Calculated properties

With DFT (PBEsol), we obtain for In₂AlGaB₂As₆ (P1, No. 1) a G_Hill of 45.68 GPa, a Hill Young's modulus EH of 114.7 GPa, an isotropic Poisson ratio (VRH) of 0.255, a Vickers hardness (empirical model) of 6.898 GPa and a longitudinal wave velocity of the polycrystalline aggregate of 5.114 km/s. With SevenNet-0 (machine-learned potential), we obtain for BaZnGa₂Si (I4̄m2, No. 119) a G_Hill of 9.37 GPa, a Hill Young's modulus EH of 26.35 GPa, a C11 of 57.53 GPa, a C12 of 42.66 GPa, a C13 of 39.02 GPa and a C33 of 61.94 GPa. Calculations on Sc₂Co₂RuIr (C2/m, No. 12) with MACE-MPA-0 (machine-learned potential) yield a G_Hill of 57.21 GPa, a Hill Young's modulus EH of 153.6 GPa, a highest phonon frequency at q = 0 for the cell used in the calculation of 276.9 cm^-1, a mixing enthalpy with respect to R3̄m Sc₂Ru₃Ir and R3̄m Sc₂Co₃Ir of -1.575 meV per atom, an isotropic Poisson ratio (VRH) of 0.342 and a longitudinal wave velocity of the polycrystalline aggregate of 5.108 km/s. With PET-OMat-S (machine-learned potential), we obtain for Ba₂AlGa₃Se₈ (Pm, No. 6) a G_Hill of 13.82 GPa, a Hill Young's modulus EH of 35.06 GPa, a highest phonon frequency at q = 0 for the cell used in the calculation of 372.3 cm^-1, a mixing enthalpy with respect to Cccm BaGa₂Se₄ and Cccm BaAl₂Se₄ of 0.707 meV per atom, an isotropic Poisson ratio (VRH) of 0.268 and a longitudinal wave velocity of the polycrystalline aggregate of 3.127 km/s. With DFT (PBEsol), we obtain for Cs₂BiF₆ (P3̄m1, No. 164) a G_Hill of 9.36 GPa, a Hill Young's modulus EH of 24.45 GPa, a C11 of 35.46 GPa, a C12 of 16.11 GPa, a C13 of 14.97 GPa and a C33 of 27.31 GPa. With MACE-MPA-0 (machine-learned potential), we obtain for Mg₂Rh₄ZnSi (P4/mmm, No. 123) a G_Hill of 77.10 GPa, a Hill Young's modulus EH of 198.7 GPa, a C11 of 267.5 GPa, a C12 of 101.1 GPa, a C13 of 111.1 GPa and a C33 of 231.8 GPa. With PET-OMAD-S (machine-learned potential), we obtain for In₃Al₄Sb₇ (R3m, No. 160) a G_Hill of 24.43 GPa, a Hill Young's modulus EH of 62.17 GPa, a C11 of 81.90 GPa, a C12 of 27.93 GPa, a C13 of 25.14 GPa and a C33 of 90.00 GPa. With DFT (PBEsol), we obtain for Ga₄Al₂PSb₅ (P3m1, No. 156) a G_Hill of 30.90 GPa, a Hill Young's modulus EH of 78.12 GPa, a C11 of 99.64 GPa, a C12 of 34.98 GPa, a C13 of 28.94 GPa and a C33 of 111.9 GPa. With MACE-MPA-0 (machine-learned potential), we obtain for Ti₃S (R3̄c, No. 167) a G_Hill of 31.51 GPa, a Hill Young's modulus EH of 86.77 GPa, a C11 of 176.3 GPa, a C12 of 101.5 GPa, a C13 of 86.97 GPa and a C33 of 157.7 GPa. With MACE-MPA-0 (machine-learned potential), we obtain for Cs₂Li₂ThO₄ (C2/m, No. 12) a G_Hill of 20.42 GPa, a Hill Young's modulus EH of 52.97 GPa, an isotropic Poisson ratio (VRH) of 0.297, a longitudinal wave velocity of the polycrystalline aggregate of 3.464 km/s, a transverse sound velocity vt of the polycrystalline aggregate of 1.863 km/s and an elastic Debye temperature θD of 236.1 K. Calculations on ScAsO3 (R3m) with SevenNet-0+D3(BJ) (machine-learned potential) yield a G_Hill of 29.47 GPa, a Hill Young's modulus EH of 79.62 GPa, a C11 of 165.9 GPa, a C12 of 99.53 GPa, a C13 of 54.31 GPa and a C33 of 100.7 GPa. Calculations on Cu2HgSnSSe3 (Cm) with DFT (PBEsol) yield a G_Hill of 21.83 GPa, a Hill Young's modulus EH of 58.92 GPa, a highest phonon frequency at q = 0 for the cell used in the calculation of 302.7 cm^-1, an isotropic Poisson ratio (VRH) of 0.349, a longitudinal wave velocity of the polycrystalline aggregate of 3.844 km/s and a transverse sound velocity vt of the polycrystalline aggregate of 1.849 km/s. With DFT (PBEsol), we obtain for Cd₂Hg₃Zn₃S₈ (P3m1, No. 156) a G_Hill of 20.43 GPa, a Hill Young's modulus EH of 55.45 GPa, a C11 of 87.60 GPa, a C12 of 50.02 GPa and a C13 of 47.51 GPa. Calculations on CdAlGeN₃ (P2₁, No. 4) with SevenNet-l3i5 (machine-learned potential) yield a G_Hill of 76.42 GPa, a Hill Young's modulus EH of 197.4 GPa, a highest phonon frequency at q = 0 for the cell used in the calculation of 755.4 cm^-1, an isotropic Poisson ratio (VRH) of 0.291, a longitudinal wave velocity of the polycrystalline aggregate of 6.791 km/s and a transverse sound velocity vt of the polycrystalline aggregate of 3.684 km/s. With PET-OMAD-S+D3(BJ) (machine-learned potential), we obtain for Bi₃SbS₄Br₄ (P1, No. 1) a G_Hill of 18.01 GPa, a Hill Young's modulus EH of 46.28 GPa, a highest phonon frequency at q = 0 for the cell used in the calculation of 306.2 cm^-1, a mixing enthalpy with respect to C2/m SbSBr and C2/m BiSBr of -2.526 meV per atom and an isotropic Poisson ratio (VRH) of 0.285. Calculations on MgAl2Se4 (P-42m) with PET-OMat-S+D3(BJ) (machine-learned potential) yield a G_Hill of 19.04 GPa, a Hill Young's modulus EH of 49.95 GPa, a C11 of 64.00 GPa, a C12 of 48.42 GPa, a C13 of 29.35 GPa and a C33 of 59.75 GPa. With DFT (PBEsol), we obtain for Rb3LaF6 (C2/m) a G_Hill of 9.63 GPa, a Hill Young's modulus EH of 25.78 GPa, an isotropic Poisson ratio (VRH) of 0.338, a longitudinal wave velocity of the polycrystalline aggregate of 3.234 km/s and a transverse sound velocity vt of the polycrystalline aggregate of 1.599 km/s. With DFT (PBEsol), we obtain for PbSn₄S₅ (R3̄m, No. 166) a G_Hill of 33.47 GPa, a Hill Young's modulus EH of 84.90 GPa, a C11 of 103.6 GPa, a C12 of 31.31 GPa, a C13 of 48.10 GPa and a C33 of 87.52 GPa. With PET-MAD-S 1.6 (machine-learned potential), we obtain for CdHg₄Se₂Te₃ (I4̄m2, No. 119) a G_Hill of 11.04 GPa, a Hill Young's modulus EH of 30.41 GPa, a C11 of 62.11 GPa, a C12 of 24.13 GPa, a C13 of 37.21 GPa and a C33 of 49.01 GPa. Calculations on HfZrMo₂N₄ (P2/m, No. 10) with PET-MAD-S 1.6 (machine-learned potential) yield a G_Hill of 169.1 GPa, a Hill Young's modulus EH of 421.1 GPa, an isotropic Poisson ratio (VRH) of 0.245, a longitudinal wave velocity of the polycrystalline aggregate of 7.185 km/s, a transverse sound velocity vt of the polycrystalline aggregate of 4.173 km/s and an elastic Debye temperature θD of 618.6 K. With PET-OMAD-S+D3(BJ) (machine-learned potential), we obtain for InGa₇Se₆S₂ (P3m1, No. 156) a G_Hill of 23.73 GPa, a Hill Young's modulus EH of 59.42 GPa, a C11 of 96.27 GPa, a C12 of 30.43 GPa, a C13 of 15.18 GPa and a C33 of 59.73 GPa. With PET-OMat-S (machine-learned potential), we obtain for Ca₄AlAs (P4/mmm, No. 123) a G_Hill of 16.31 GPa, a Hill Young's modulus EH of 41.24 GPa, a C11 of 46.71 GPa, a C12 of 27.84 GPa, a C13 of 12.49 GPa and a C33 of 62.90 GPa. Calculations on PbSiS₄ (I4̄, No. 82) with PET-OMat-S (machine-learned potential) yield a G_Hill of 7.51 GPa, a Hill Young's modulus EH of 18.64 GPa, a C11 of 23.13 GPa, a C12 of -0.35 GPa, a C13 of 12.02 GPa and a C33 of 20.78 GPa. With PET-OMat-S (machine-learned potential), we obtain for Sc₃IrGa₂Al₃ (P6̄2m, No. 189) a G_Hill of 67.39 GPa, a Hill Young's modulus EH of 164.7 GPa, a C11 of 175.7 GPa, a C12 of 45.67 GPa, a C13 of 71.03 GPa and a C33 of 160.9 GPa. With MACE-MPA-0 (machine-learned potential), we obtain for AgBi₃O₆ (P2/m, No. 10) a G_Hill of 23.89 GPa, a Hill Young's modulus EH of 65.22 GPa, an isotropic Poisson ratio (VRH) of 0.365, a longitudinal wave velocity of the polycrystalline aggregate of 3.607 km/s, a transverse sound velocity vt of the polycrystalline aggregate of 1.664 km/s and an elastic Debye temperature θD of 221.5 K. Calculations on MnInAl (P4₂/mmc, No. 131) with SevenNet-l3i5 (machine-learned potential) (remark: not the ground state) yield a G_Hill of 36.19 GPa, a Hill Young's modulus EH of 94.73 GPa, a C11 of 144.7 GPa, a C12 of 41.52 GPa, a C13 of 55.25 GPa and a C33 of 151.9 GPa. Calculations on Cd3HgZn2Te3Se3 (Cm) with PET-OMat-S (machine-learned potential) yield a G_Hill of 16.59 GPa, a Hill Young's modulus EH of 43.84 GPa, a highest phonon frequency at q = 0 for the cell used in the calculation of 192.9 cm^-1, a mixing enthalpy with respect to Cm Cd₃HgZn₂Te₆ and Cm Cd₃HgZn₂Se₆ of 8.589 meV per atom, an isotropic Poisson ratio (VRH) of 0.322 and a longitudinal wave velocity of the polycrystalline aggregate of 3.305 km/s. With SevenNet-0 (machine-learned potential), we obtain for ZnB2GeO6 (R-3) a G_Hill of 68.00 GPa, a Hill Young's modulus EH of 177.3 GPa, a C11 of 346.7 GPa, a C12 of 133.8 GPa, a C13 of 70.92 GPa and a C33 of 193.3 GPa. With SevenNet-l3i5 (machine-learned potential), we obtain for Al₄NiZn₃ (P4/mmm, No. 123) a G_Hill of 12.04 GPa, a Hill Young's modulus EH of 34.66 GPa, a C11 of 128.5 GPa, a C12 of 100.6 GPa, a C13 of 76.79 GPa and a C33 of 107.5 GPa. Calculations on Na2PbGeTe3Se (Cm) with PET-MAD-S 1.6 (machine-learned potential) yield a G_Hill of 5.21 GPa, a Hill Young's modulus EH of 14.48 GPa, a highest phonon frequency at q = 0 for the cell used in the calculation of 255.1 cm^-1, a mixing enthalpy with respect to Cm Na₂PbGeSe₄ and Cm Na₂PbGeTe₄ of -5.540 meV per atom, an isotropic Poisson ratio (VRH) of 0.389 and a longitudinal wave velocity of the polycrystalline aggregate of 2.304 km/s. With PET-OMAD-S+D3(BJ) (machine-learned potential), we obtain for BaCa3S4 (Cmmm) a G_Hill of 35.85 GPa, a Hill Young's modulus EH of 89.35 GPa, a highest phonon frequency at q = 0 for the cell used in the calculation of 284.6 cm^-1, an isotropic Poisson ratio (VRH) of 0.246, a longitudinal wave velocity of the polycrystalline aggregate of 5.629 km/s and a transverse sound velocity vt of the polycrystalline aggregate of 3.267 km/s. With SevenNet-0 (machine-learned potential), we obtain for TiVC₂ (R3m, No. 160) a G_Hill of 108.0 GPa, a Hill Young's modulus EH of 287.1 GPa, a C11 of 407.4 GPa, a C12 of 185.8 GPa, a C13 of 204.9 GPa and a C33 of 548.0 GPa.